{"compound": "ScMo(BO3)2", "space_group": "R-3", "system": "temperature: 300", "method": "r2SCAN+U", "remark": "without scattering by spins", "lattice thermal conductivity along the most conductive direction at 300 K (BTE, r2SCAN+U) [W/m·K]": 24.62, "directionally averaged isotopically pure lattice thermal conductivity κ_lat at 300 K from the Boltzmann transport equation with r²SCAN+U [W/m·K]": 23.69, "r2SCAN+U phonon thermal conductivity in the a direction at 300 K from Boltzmann transport theory [W/m·K]": 24.62, "b-axis κ_L at 300 K from the phonon BTE with r2SCAN+U [W/m·K]": 24.62, "c-axis lattice thermal conductivity at 300 K from the Boltzmann transport equation with r2SCAN+U [W/m·K]": 19.07}
{"compound": "MgVO2", "space_group": "R-3m", "system": "temperature: 300, grain: 20", "method": "r2SCAN+U", "remark": "without scattering by spins", "lattice thermal conductivity along the most conductive direction at 300 K (BTE, r2SCAN+U) [W/m·K]": 40.47, "directionally averaged isotopically pure lattice thermal conductivity κ_lat at 300 K from the Boltzmann transport equation with r²SCAN+U [W/m·K]": 39.14, "r2SCAN+U phonon thermal conductivity in the a direction at 300 K from Boltzmann transport theory [W/m·K]": 40.47, "b-axis κ_L at 300 K from the phonon BTE with r2SCAN+U [W/m·K]": 40.47, "c-axis lattice thermal conductivity at 300 K from the Boltzmann transport equation with r2SCAN+U [W/m·K]": 30.72}